Ba3MgO4 (space group R-3c) by GGA-PBEsol -> mean electronic dielectric constant ε∞ 4.292, long-wavelength refractive index n∞ averaged over polarisation directions 2.072, linear birefringence (e-ray index minus o-ray index) 0.071
PdRb2AsP (space group P21/m), biaxial ε∥ = -1.2%, (001) plane by GGA-PBEsol (remark: doubtful) -> mean electronic dielectric constant ε∞ 7.776, long-wavelength refractive index n∞ averaged over polarisation directions 2.788